Calculated properties

AgZn₂InS₄ (I4̄) was studied in HSE06 hybrid DFT, where its calculated band gap equals 2.10 eV. As measured, Ag0.5In0.5ZnS2 (alloy) has an optical gap of 1.95 eV (solid solution of ZnS and AgInS2).
Pt3SnBi2 (Cmcm) was studied in r2SCAN+rVV10, where its formation energy equals -0.37 eV per atom.
Within r2SCAN+D4, Ta₂NbTe₆ (C2/m) is found to have an exfoliation energy of 21.9 meV/Å² and an exfoliation energy without the dispersion term of 8.78 meV/Å².
Within r2SCAN+rVV10, LaRhZn (Pnma) is found to have a density of 8.39 g/cm³, an energy above competing phases of -23 meV/atom, a cohesive energy of 4.60 eV/atom and a states at Fermi level of 0.51 per eV per atom.
Within r2SCAN+rVV10, Ag7Sn (Fm-3m) is found to have a bulk modulus of 106 GPa.
Within DFT (PBEsol), CaCu₃Ru₄O₁₂ (Im3̄) is found to have a magnetic moment of 0.00 μB per atom.
Within r2SCAN meta-GGA, Sr₂CeO₄ (Pbam) is found to have a calculated band gap of 2.54 eV.
An interstitial F atom in Fe₂Pd (Fd3̄m) was studied in r2SCAN meta-GGA, where its volume that one added F atom takes up equals 15.7 Å³ and its change of the cell's net moment with one F atom added equals 1.04 μB.
CuMgInTe₃ (Cm) was studied in HSE06 hybrid DFT, where its calculated least direct gap equals 1.38 eV, its calculated band gap with spin-orbit coupling equals 1.21 eV, its density equals 5.12 g/cm³ and its energy above competing phases equals 20 meV/atom.
ordered Mg₀.₇₅Zn₀.₂₅Te (Pmn2₁) was studied in r2SCAN meta-GGA, where its shear modulus equals 15 GPa and its Young's modulus equals 40 GPa.
Within r2SCAN meta-GGA, a neutral N vacancy in ZrTi3N4 (R-3m) (N-rich) is found to have a formation energy of 3.01 eV.
Within r2SCAN+rVV10, Ca2GdO3 (Immm) is found to have a largest atomic moment of 6.96 μB, a magnetisation of 0.00 T, a size of the spin polarisation at Fermi level of 0.00 % and a lead of parallel spins over the best other order of -15 meV per magnetic atom.